Calculated properties

With ωB97M-V//ωB97X-D3(BJ), we obtain for the formation of Br⁺ and CHFBr by cleavage of the rearranged molecular ion CHFBr2⁺ in the gas phase (remark: not checked against measurements) a ΔE of dissociation at 0 K of 4.13 eV.
With ωB97M-V//ωB97X-D3(BJ), we obtain for the gas-phase dissociation InMe2(CH2SiMe3)⁺ → InMe(CH2SiMe3) + CH3⁺ (remark: not checked against measurements) a ΔE of dissociation at 0 K of 4.77 eV.
With ωB97M-V//ωB97X-D3(BJ), we obtain for the gas-phase dissociation Nb(vinyl)Cl4⁻ → Nb(vinyl)Cl3 + Cl⁻ (remark: not checked against measurements) a ΔE of dissociation at 0 K of 2.42 eV.
Calculations on gas-phase cleavage of W(CO)3(PH3)⁺ into W(CO)2(PH3) and CO with charge retention on CO with ωB97M-V//ωB97X-D3(BJ) (remark: not checked against measurements; far from the other functionals) yield a ΔE of dissociation at 0 K of 9.24 eV.
With ωB97M-V//ωB97X-D3(BJ), we obtain for the gas-phase dissociation Zr(OiPr)2⁻ → Zr(OiPr) + OiPr⁻ (remark: not checked against measurements) a ΔE of dissociation at 0 K of 3.86 eV.
With ωB97M-V//ωB97X-D3(BJ), we obtain for the gas-phase dissociation SnBrI2⁻ → SnBrI + I⁻ (remark: not checked against measurements) a ΔE of dissociation at 0 K of 1.90 eV.
Calculations on the gas-phase dissociation Co(SiCl3)(CO)⁺ (rearranged) → Co(CO) + SiCl3⁺ with ωB97M-V//ωB97X-D3(BJ) (remark: not checked against measurements; spin-contaminated) yield a ΔE of dissociation at 0 K of 3.31 eV.
Calculations on the formation of Br⁺ and GeO by cleavage of the rearranged molecular ion GeOBr⁺ in the gas phase with ωB97M-V//ωB97X-D3(BJ) (remark: not checked against measurements) yield a ΔE of dissociation at 0 K of 3.77 eV.
With ωB97M-V//ωB97X-D3(BJ), we obtain for the dissociation of MoH2F2⁻ into MoH2F and F⁻ in the gas phase (remark: not checked against measurements; a ground state's spin is unsure) a ΔE of dissociation at 0 K of 3.44 eV.
Calculations on the gas-phase dissociation CF3CH2OH⁻ (in loosely held pieces) → CF3CH2 + OH⁻ (parent molecule: 2,2,2-trifluoroethanol) with ωB97M-V//ωB97X-D3(BJ) (remark: not checked against measurements; the ion is at best metastable) yield a ΔE of dissociation at 0 K of 2.01 eV.
Calculations on removal of one neutral bromine atom from CHFClBr⁺ in vacuum to leave CHFCl⁺ with ωB97M-V//ωB97X-D3(BJ) (remark: not checked against measurements) yield a ΔE of dissociation at 0 K of 0.34 eV.
Calculations on the gas-phase dissociation IrMe(CO)3⁺ → IrMe(CO)2 + CO⁺ with ωB97M-V//ωB97X-D3(BJ) (remark: not checked against measurements) yield a ΔE of dissociation at 0 K of 7.79 eV.
With ωB97M-V//ωB97X-D3(BJ), we obtain for the gas-phase dissociation C6H5Br⁻ → C6H4Br (SMILES Brc1[c]cccc1) + H⁻ (parent molecule: bromobenzene) (remark: not checked against measurements) a ΔE of dissociation at 0 K of 4.16 eV.
With ωB97M-V//ωB97X-D3(BJ), we obtain for the gas-phase dissociation SnCp2⁺ (rearranged) → SnCp + Cp⁺ (remark: not checked against measurements) a ΔE of dissociation at 0 K of 3.80 eV.
Calculations on the gas-phase dissociation Rh(allyl)(CO)2⁻ → Rh(CO)2 + allyl⁻ with ωB97M-V//ωB97X-D3(BJ) (remark: not checked against measurements) yield a ΔE of dissociation at 0 K of 3.04 eV.
Calculations on InCl3⁺ → Cl⁺ + InCl2 in the gas phase with ωB97M-V//ωB97X-D3(BJ) (remark: not checked against measurements) yield a ΔE of dissociation at 0 K of 5.66 eV.
Calculations on the gas-phase dissociation BiPh3⁺ → BiPh2⁺ + Ph with ωB97M-V//ωB97X-D3(BJ) (remark: not checked against measurements) yield a ΔE of dissociation at 0 K of 1.79 eV.
With ωB97M-V//ωB97X-D3(BJ), we obtain for the gas-phase dissociation HfF(OH)2⁺ → Hf(OH)2 + F⁺ (remark: not checked against measurements) a ΔE of dissociation at 0 K of 17.13 eV.
With ωB97M-V//ωB97X-D3(BJ), we obtain for removal of one neutral chlorine atom from SiCl(OH)⁺ in vacuum to leave Si(OH)⁺ (remark: not checked against measurements) a ΔE of dissociation at 0 K of 1.72 eV.
Calculations on the gas-phase dissociation BMe(NEt2)⁺ → B(NEt2) + CH3⁺ with ωB97M-V//ωB97X-D3(BJ) (remark: not checked against measurements) yield a ΔE of dissociation at 0 K of 7.29 eV.
Calculations on the breakup of the free negative ion SiHClBr⁻ into SiHCl⁻ and Br fragments with ωB97M-V//ωB97X-D3(BJ) (remark: not checked against measurements) yield a ΔE of dissociation at 0 K of 3.97 eV.
With ωB97M-V//ωB97X-D3(BJ), we obtain for the gas-phase dissociation AlMe2(NCO)⁺ → AlMe2⁺ + NCO (remark: not checked against measurements) a ΔE of dissociation at 0 K of 2.07 eV.
With ωB97M-V//ωB97X-D3(BJ), we obtain for the gas-phase dissociation AlClBr2⁻ → AlClBr⁻ + Br (remark: not checked against measurements) a ΔE of dissociation at 0 K of 3.07 eV.
Calculations on the gas-phase dissociation WOCl4(NCMe)⁺ → WOCl3(NCMe)⁺ + Cl (NCMe: acetonitrile) with ωB97M-V//ωB97X-D3(BJ) (remark: not checked against measurements) yield a ΔE of dissociation at 0 K of 0.50 eV.